Calculated properties

Within DFT-LDA, a neutral C-on-Ge antisite in Sn2Si4C5Ge (space group P2) (48-atom cell, from the pure elements) (remark: doubtful: it includes the strain energy of another functional's geometry) is found to have an energy of formation of -1.34 eV.
Within r2SCAN meta-GGA, Zn_Ga (next to 6 Ga, 1 Ni and 6 Pd) in Ga4NiPd3 (space group R3) (25% Zn) is found to have a N(E) within ~0.4 eV of E_F of 0.411 states/eV per atom.
Neutral Hf_Ti in Hf2InNTi (space group P4/mmm) (30-atom cell) was studied in r2SCAN meta-GGA, where its average outward displacement of the defect's nearest neighbors equals 0.107 Å and its largest displacement of a host atom equals 0.107 Å.
the Co6Sn6Ti(10-11) surface (space group P6/mmm) (12.0 Å film) was studied in r2SCAN meta-GGA, where its magnetization M equals 0.78 μB/atom.